Calculated properties

1. La₂Cu₆Al intermetallic (P-3m1, trigonal): DFT (r2SCAN) mass density 7.274 g/cm^3, mean nearest-neighbour distance 2.619 Å, lattice parameter a 5.525 Å, lattice parameter c 5.924 Å, mean nearest-neighbour (NN) separation for copper 2.497 Å
2. MgMn₂SnO₆ (magnesium manganese tin oxide) (R3, rhombohedral): PBEsol+DMFT highest long-lived on-site d-electron moment in the paramagnetic (PM) phase 4.801 μB, instantaneous d-shell moment (maximum over sites) 4.821 μB
3. Ni₆SnSe₂ (nickel tin selenide) (Cm, monoclinic), In atom occupying a Sn lattice site (In_Sn), 1 out of 4: SOGGA (remark: doubtful: it includes the strain energy of another functional's geometry) substitution energy 0.50 eV
4. TiVS₃ (titanium vanadium sulfide) (P2₁/m, monoclinic), (010) surface, 9.7 Å thick layer: DFT (r2SCAN) E_vac − EF 5.04 eV
5. ZrCl (zirconium chloride) (P-3m1, trigonal): r2SCAN+SOC theoretical band gap Eg 0.00 eV
6. InGa₄Al₃N₈ (indium gallium aluminum nitride) (P3m1, trigonal), neutral vacant Al site (Va_Al) (site 1 of 3), supercell of 48 atoms: r2SCAN+rVV10 total magnetization of the cell 3 μB, largest local spin magnetic moment μ_spin 0.492 μB
7. RhNiP (P4/nmm), (100) surface, 3.5 Å film: DFT (r2SCAN) mean nearest-neighbour distance 2.225 Å, z_max − z_min of the slab's atomic positions 1.862 Å, shortest interatomic distance 2.194 Å
8. Cd₂HgSeTe₂ (C2, monoclinic), P atom occupying a Te lattice site (P_Te), 1 out of 8: PET-MAD-S 1.6 (machine-learned potential) substitution energy 1.09 eV
9. 2H-AgAlO₂, Fe atom occupying an Ag lattice site (Fe_Ag), 1 out of 8: DFT (r2SCAN) total magnetization of the cell 3 μB, largest local spin magnetic moment μ_spin 2.922 μB
10. Ca₃LaNi₈ intermetallic (R3m, rhombohedral): DFT-PBEsol average DOS within approximately ±0.4 eV of the Fermi level 0.769 states/eV per atom
11. Sn₂WMo₂S₁₀ (tin tungsten molybdenum sulfide) (Cm, monoclinic), isolated sheet, 1-layer slab: r2SCAN+D3(BJ) formation enthalpy -0.52 eV per atom
12. Cu₂InGaS₄ (copper indium gallium sulfide) (I-42m, tetragonal), Pb atom occupying a Cu lattice site (Pb_Cu), 1 out of 8: hybrid DFT (HSE06) theoretical largest Eg near the Fermi energy 1.066 eV, theoretical occupied-unoccupied gap 0.000 eV
13. CaRuFeSi₂ (calcium ruthenium iron silicide) (I-4m2, tetragonal), neutral vacant Ru site (Va_Ru), supercell size: 25 atoms, reference: pure elements: DFT-PBEsol formation energy E_f 1.91 eV
14. W3Pt11 (Pm), neutral Pt vacancy (site 2 of 6), 28-atom cell, Pt-rich: rMS-RPBEl (remark: doubtful: it includes the strain energy of another functional's geometry) formation energy E_f 2.06 eV
15. Rb₂CuCl₂Br₂ (Cmce, orthorhombic), (001) surface, 7.1 Å thick layer: DFT (LDA) largest local spin magnetic moment μ_spin 0.435 μB
16. InGa₇PSb₇ (Cm, monoclinic), neutral Sb self-interstitial (Sbᵢ), supercell of 32 atoms: DFT (r2SCAN) theoretical occupied-unoccupied gap 0.000 eV
17. RuCo₂NiRh₂Al₆ (Pmm2, orthorhombic): DFT (r2SCAN) avg. distance from Rh to its 14 NNs 2.704 Å
18. SbS (P-3m1, trigonal), Si atom occupying a Sb lattice site (Si_Sb) (site 2 of 3), 1 out of 24: rVV10 substitution energy 0.40 eV
19. CaRuGa₂ intermetallic (Pnma, orthorhombic), (001) surface, 8.8 Å thick layer: DFT (r2SCAN) specific surface energy 1.32 J/m^2
20. Sn2Ge5Se2Te5 (Cm), neutral Sn-on-Ge antisite (site 4 of 5), 42-atom cell: DFT-PBEsol theoretical occupied-unoccupied gap 0.157 eV
21. CuBS2 (I-42d), Zn substituting for Cu, 10% Zn: DFT (r2SCAN) lattice parameter a 5.003 Å, lattice parameter c 9.032 Å, avg. dopant–NN distance (4 neighbors) 2.309 Å, change in average atomic volume 0.493 %
22. NiC2O4 (P21/c), neutral Ni vacancy, 28-atom cell: PBEsol+SOC (remark: not the ground state) total magnetization of the cell 3.999 μB, largest local spin magnetic moment μ_spin 1.208 μB, maximum absolute m_orb over all atomic sites 0.118 μB
23. Al5P3AsSb (R3m), (11-20) surface, 4.0 Å film: hybrid DFT (HSE06) mean nearest-neighbour distance 2.342 Å, z_max − z_min of the slab's atomic positions 3.102 Å, shortest interatomic distance 2.281 Å
24. VWCr₂ intermetallic (Fm-3m, cubic), neutral vacant vanadium site (Va_V), supercell size: 32 atoms, reference: pure elements: DFT (r2SCAN) formation energy E_f 4.79 eV